Compound & Case & Method & Remark & Zinc 2p core-level binding energy minus its mean value in the film without defects [eV] \\
\hline
amorphous InGaZnO4 (cooled at 270 K/ps) & Zn atom (with a share of the trapped electrons; neighbours O at 1.93, 1.95 and 2.01 Å; nearest metal Zn at 2.62 Å; 4.1 Å from the defect) at interstitial H (charge -1; as a hydroxyl; nearest metals Zn at 2.5 Å, Ga at 2.6 Å, Zn at 2.6 Å, Ga at 2.8 Å and In at 2.8 Å) & LAK ΔSCF on r²SCAN geometries & not checked against measurements; a learned potential made the glass; it may ionize in a larger cell; metals trap two of the electrons, and in HSE06 such forms are almost never as stable as charge +1; without the cell's charged background, about 0.2 eV higher per unit of positive charge & -0.46 \\